r2SCAN, harmonic predicts that Ag₂BeO₄Si [P1, No. 1] (element: Ag) has a square root of the one-axis MSD of silver atoms at 298 K calculated with the r²SCAN functional of 0.115 Å.
r2SCAN+rVV10, harmonic predicts that Ag₂Se₄W [I-42m, No. 121] (element: Ag) has a square root of the one-axis MSD of silver atoms at 298 K calculated with the r²SCAN functional of 0.173 Å.